Computed values

1. HfPt6Zn5 [Cmmm]: DFT-r2SCAN Im ε_inter at ħω = 3 eV 15, Im ε_inter at ħω = 5 eV 8.2
2. Ca2Pd6Sn [C2/m]: DFT-r2SCAN Im ε_inter at ħω = 0.5 eV 69, Im ε_inter at ħω = 0.75 eV 63, Im ε_inter at ħω = 1 eV 43, Im ε_inter at ħω = 1.25 eV 31, Im ε_inter at ħω = 1.5 eV 23, Im ε_inter at ħω = 2 eV 16